Computed values

a single O atom on suspended graphene containing a Stone–Wales defect (permeation TS) was studied in r²SCAN+rVV10 (remark: bonds of the sheet break open), where its vertical distance from the central plane of the sheet equals 0.05 Å, its net atomic charge of O from Bader analysis equals -1.29 e, its site-projected magnetic moment of O inside its PAW sphere equals 0.00 μ_B, its minimum guest-to-sheet oxygen–carbon distance r$_{min}$ equals 1.29 Å, its largest atomic shift in the 2D host lattice equals 0.87 Å and its ΔE$_{def}$ of the membrane equals 4.92 eV. The Hf-O pair (Hf$_{\mathrm{Al}}$–O$_{\mathrm{i}}$) in alpha-Al$_{2}$O$_{3}$ (charge +1, atom: O with 1 O at 1.43 Å, 1 Al at 1.73 Å and 1 Hf at 2.25 Å, part of the defect) was studied in r2SCAN, where its ground-state partial charge on oxygen from Bader analysis equals -0.76 e and its defect-induced change in the Bader charge on oxygen equals 0.91 e. Within HSE06 on r²SCAN geometries, α-phase Ga$_{2}$O$_{3}$ (space group R-3c) with 3.12% of the Ga atoms replaced by Nb (1.3×10²¹ cm⁻³) (non-SOC calculation, ordered array of neutral impurities, host at its undoped r2SCAN lattice constants) (remark: not checked against measurements; one dopant per cell can't show mixed charge states) is found to have a host-band free-carrier count per dopant of 0.00. wurtzite Al$_{0.86}$B$_{0.14}$N(0001) sandwiched between short-circuited N-terminated MoN(0001) electrodes (8 cation layers thick, ordered alloy with zigzag minority-cation chains, NiAs-type MoN strained to match the film, abrupt interfaces, single domain) was studied in r²SCAN+rVV10 (remark: not checked against measurements; the electrode is strained by up to 6.4%; an electrode reconstructed), where its zero-field out-of-plane polarisation of the structure at the film centre, referenced to the layered hexagonal structure equals 133.7 μC/cm² and its out-of-plane strain at the film center relative to bulk with the same in-plane lattice parameters equals -0.2 %. Within r²SCAN with half a core hole, an O atom (neighbours Ga at 1.85 Å (which has 4 O), Zn at 1.93 Å (4 O), In at 2.12 Å (4 O); 2.63 Å from the defect) at an O vacancy (charge +2; the missing O was bonded to 2 Ga; nearest metals Ga at 1.6 Å, Ga at 2.7 Å, Zn at 2.8 Å, Ga at 3.1 Å and In at 3.5 Å) in amorphous In-Ga-Zn oxide (In:Ga:Zn = 1:3:2) (remark: such values missed their lab check; a learned potential made the glass; includes a lasting rearrangement of the glass) is found to have an O K-edge absorption onset shift relative to the same atom without the defect of -0.16 eV and a shift of the intensity-weighted mean energy of the O K-edge absorption vs. the same atom with the defect absent of -0.20 eV. Within transition-state theory on PBEsol, a single Cu adatom on the Al_0.75Ni_0.25 top layer of Al(111) (remark: not checked against measurements; a lower route may have been missed; the adatom is metastable, as it's lower once it enters or rearranges the surface; the clean slab's structure differs between functionals; the added element's arrangement is assumed; the prefactor is assumed, and may be tenfold off) is found to have an exchange rate per path with a surface atom at 25 °C of 5.4e-09 s⁻¹, an exchange rate per path with a surface atom at 100 °C of 0.00012 s⁻¹, an exchange rate per path with a surface atom at 250 °C of 11 s⁻¹ and an exchange rate per path with a surface atom at 400 °C of 6600 s⁻¹. Within ωB97X-D3(BJ), the gas-phase protonolysis TS for BBr$_{2}$OCH$_{3}$ + CH$_{3}$OH → BBr(OCH$_{3}$)$_{2}$ + HBr (along the singlet reaction coordinate) is found to have an imaginary frequency magnitude of 431 1/cm and a total Hirshfeld charge of the reactant 1 fragment of -0.26 e. Within rev-vdW-DF2, Ru(tmm)(CO)3 adsorbed on Ru(10-15) precovered with 8.9 CO per nm² (1.69 nm² cell, tmm: trimethylenemethane) (remark: this method missed its lab check on clean surfaces; an adsorbed state may be short-lived; it may split as it lands) is found to have a shift in adsorption energy vs. the clean surface (positive if weaker) of 2.03 eV. An O atom (neighbours Ga at 1.92 Å (which has 4 O), In at 2.19 Å (6 O), In at 2.21 Å (5 O), In at 2.43 Å (6 O); 2.69 Å from the defect) at an O vacancy (charge +2; the missing O was bonded to 3 In and 1 Zn; nearest metals In at 2.2 Å, Zn at 2.4 Å, In at 2.4 Å, In at 2.5 Å and Zn at 2.8 Å) in amorphous indium gallium zinc oxide with an atomic ratio of In:Ga:Zn = 2:1:3 was studied in r²SCAN ΔSCF (remark: not checked against measurements; a learned potential made the glass; without the cell's charged background, about 0.2 eV higher per unit of positive charge), where its oxygen 1s core-level binding energy minus its mean value in the film without defects equals 0.68 eV. An O atom (bonded to 2 Ga and 1 Zn; 3.41 Å from the defect) at an O vacancy holding one H (charge +1; as H on metal; the missing O was bonded to 3 Ga; nearest metals Ga at 1.9 Å, Ga at 2.4 Å, Ga at 2.8 Å, Zn at 2.9 Å and Zn at 3.4 Å) in amorphous Ga-Zn oxide (Ga:Zn = 1:1) was studied in r2SCAN (remark: not checked against measurements; a learned potential made the glass; without the cell's charged background, about 0.2 eV higher per unit of positive charge; with the core hole its sign may differ), where its initial-state chemical shift of the O 1s binding energy from its mean in the defect-free film equals -0.05 eV and its initial-state O 1s core-level shift (CLS) from the same atom's binding energy in the pristine structure equals 0.03 eV. polar orthorhombic HfO$_{2}$ (space group 29) with cation-site Y at 6.25% and compensating O vacancies on 1.56% of the O sublattice (ε$_{xx}$ = ε$_{yy}$ = +3% referred to the polar phase's (001) plane, this phase's own lowest-energy orientation, one SQS realization, Hf$_{30}$Y$_{2}$O$_{63}$) was studied in LDA (remark: not checked against measurements), where its shortest pseudocubic lattice parameter equals 4.895 Å, its intermediate axis length of the pseudocubic unit cell equals 5.142 Å and its maximum pseudocubic lattice parameter equals 5.350 Å. Within DD-PBE0 on HSE06 geometries, the B-Cl pair (B$_{\mathrm{Si}}$–Cl$_{\mathrm{C}}$) in 4H-SiC (space group P6$_{3}$mc) (4H polytype, charge -1, spin 1/2, on the hexagonal site of C and the quasi-cubic site of Si, about C1 symmetry, nucleus: Si with 4 C at 1.88 to 1.89 Å, 2.68 Å from the atom with the most spin) (remark: rough, as it's sensitive to the k-mesh; the isotropic part lacks core polarization) is found to have an isotropic part of the ²⁹Si hyperfine tensor of -33.6 MHz and a ²⁹Si anisotropic hyperfine parameter b (with A∥ = a + 2b) of -1.37 MHz. Within HSE06 on r²SCAN geometries, an In atom (bonded to 5 O; to 6 O without the defect; 2.65 Å from the defect) at an O vacancy (charge 0; the missing O was bonded to 4 In; nearest metals In at 2.0 Å, In at 2.1 Å, In at 2.2 Å, In at 2.6 Å and Ga at 3.5 Å) in amorphous indium gallium zinc oxide with an atomic ratio of In:Ga:Zn = 3:1:2 (remark: such values missed their lab check, which had only other elements; a learned potential made the glass; includes a lasting rearrangement of the glass) is found to have a ¹¹⁵In nuclear quadrupole coupling constant (C_Q) of 244 MHz. Within ωB97M-V/SMD//B3LYP-D4, the Si–O bond-breaking reaction of the HF$_{2}$⁻ anion with the silylated oxide or low-κ film model cluster Si(CH$_{2}$CH$_{2}$CF$_{3}$)(CH$_{3}$)$_{2}$-OSiH$_{3}$ in water (3 additional explicit H₂O, etchant at 1 mol L⁻¹, associative reaction path) (remark: this method missed its lab check) is found to have a G(reactant complex) − G(separated reactants) at 25 °C of 35.2 kJ/mol, a free energy of TS1 with respect to the isolated reactants at 25 °C (Si–F formation with 2 H transfers) of 84.4 kJ/mol, a relative Gibbs energy of the intermediate adduct (25 °C, separated reactants taken as zero) of 74.3 kJ/mol, a ΔG(separated reactants → TS2) for Si–O bond cleavage with transfer of hydrogen at 25 °C of 79.2 kJ/mol and a ΔG$_{PC}$ relative to isolated reactants (T = 25 °C) of 28.2 kJ/mol. Within r²SCAN+rVV10, the reaction P=O + H2 → P(H)-OH of one molecule with one P=O bond in borophosphosilicate glass (BPSG) with 3 B and 2 P atoms per 14 Si atoms (Si$_{28}$B$_{6}$P$_{4}$O$_{75}$ cell) (at one 1.45 Å bond picked as typical, with the attacked P bonded to O at 1.45, O at 1.56, O at 1.56 and O at 1.58 Å, and the double bond's O to 1 P, in the product) (remark: the glass is a bond-switching model) is found to have a q$_{Bader}$(attacked P) of 3.58 e, a q$_{Bader}$(double-bond O) of -1.37 e, a net atomic charge of the molecule's attacking H from Bader analysis of -0.55 e and a partial charge (Bader) on the transferred H of 0.64 e. The band of the Si-O stretch of OH bonded to Si (mixed with the motion of the slab's own bonds; 3 modes per cell) at the reacting site after the step Hf-O-H* + ZnEt2 → Hf-O-ZnEt* + C2H6 (earlier: HfCl4 binds at O-H and loses Cl as HCl, then H2O replaces the grafted group's Cl with OH, releasing HCl (three times)) on (101) surface of α-cristobalite SiO$_{2}$ with 4.9 Q³ silanols/nm² (1.6 nm² supercell) was studied in rev-vdW-DF2 (remark: the product may have lower forms), where its mean internuclear distance r of the bonds taking part in the stretch equals 1.632 Å.